We ran r2SCAN + a Boltzmann size-effect model on blue gold (AuIn2) (monocrystalline with (111) top facet, current flow along [10-1], zero surface specularity) (remark: not checked against measurements; its bulk resistivity comes from a calculation that missed its lab check) and found that its 295 K resistivity of a 5 nm-thick film is 19.8 micro-ohm cm, its 295 K resistivity of a 10 nm-thick film is 13.8 micro-ohm cm and its 295 K resistivity of a 20 nm-thick film is 10.6 micro-ohm cm. When an O atom (bonded to 2 In and 2 Zn; 2.53 Å from the defect) at interstitial H (charge -1; as a hydroxyl; nearest metals Zn at 2.3 Å, In at 2.6 Å, In at 2.8 Å, Zn at 2.9 Å and In at 2.9 Å) in a-In–Ga–Zn–O with cation ratio In:Ga:Zn = 5:1:6 is calculated with LAK on r2SCAN geometries (remark: such values missed their lab check; a learned potential made the glass; it may ionize in a larger cell; metals trap two of the electrons, and in HSE06 such forms are almost never as stable as charge +1), the ¹⁷O NMR quadrupolar coupling parameter C_Q is 1.51 MHz. We ran transition-state theory on optB88-vdW//r2SCAN+rVV10 on the reaction Hf(NMe2)4 → C8H23HfN4* + H* (by C-H scission; Hf(NMe2)4 = tetrakis(dimethylamido)hafnium) at a full inhibitor layer of bis(dimethylamino)dimethylsilane (bound by SiMe2(NMe2)2 → SiC6H17N2* + ½ H2; 1.2 per nm²), less one molecule per cell, on bare (111) face of platinum (1.67 nm² periodic slab, gas held at 10 Pa) (remark: not checked against measurements; with estimated vibrations) and found that its Arrhenius activation energy at 250 °C, relative to the adsorbed state is 1.09 eV, its lg(k/s⁻¹) for the reaction starting from the adsorbed state, 250 °C is 2.6, its log10 of the back-reaction rate constant in s⁻¹ at 250 °C is 2.1 and its lg of the reactive collision probability at the surface at 250 °C is 0.0. When off-center F on the Ni site in nickel silicide (NiSi2) (space group Fm-3m) is calculated with RPBE + defect scattering theory (remark: not checked against measurements; the real crystal may never be dilute in its defects), the residual resistivity increase per at.% of defects, dilute limit is 26.7 μΩ cm per at.%. We ran DFT-PBEsol on AuAl2 (space group Fm-3m) (fluorite-type structure, in tension along [111], other stresses relaxed) (remark: not checked against measurements) and found that its ε_eng at peak tensile stress is 22.5 %. We ran HSE06 on r2SCAN geometries on a Ga atom (neighbours O at 1.84, 1.86 and 1.92 Å; nearest metal In at 3.00 Å; 1.65 Å from the defect) with the most spin in its sphere at an O vacancy (charge +1; the missing O was bonded to 1 In, 1 Ga and 1 Zn; nearest metals Ga at 1.6 Å, In at 2.3 Å, Zn at 2.6 Å, Ga at 3.4 Å and Zn at 3.5 Å) in a-In–Ga–Zn–O with cation ratio In:Ga:Zn = 2:1:1 (remark: a learned potential made the glass; this form is never the stable one in HSE06) and found that its integrated s spin density within the atom's PAW sphere is 0.100 electrons, its n_p↑ − n_p↓ within the atomic PAW sphere is 0.116 electrons and its d contribution to the atomic spin moment inside the PAW sphere is 0.005 electrons. We ran r2SCAN-D4//PBE0-D3(BJ) on the gas-phase reaction AlH2(NEtMe) → AlH2(NHMe) + C2H4 (remark: not checked against measurements) and found that its ΔH^‡(298 K), single step is 300.2 kJ/mol. We ran DFT-r2SCAN on Pd (space group Fm-3m) (under (111)[11-2] shear, all other stress components relaxed) (remark: a lower, probably false magnetic state was set aside) and found that its true shear stress τ at γ = 1.4% is 0.37 GPa, its true shear stress τ at γ = 3.5% is 0.78 GPa, its true shear stress τ at γ = 5.2% is 0.98 GPa, its true shear stress τ at γ = 7% is 1.07 GPa, its true shear stress τ at γ = 10.5% is 1.19 GPa and its true shear stress τ at γ = 14% is 1.47 GPa.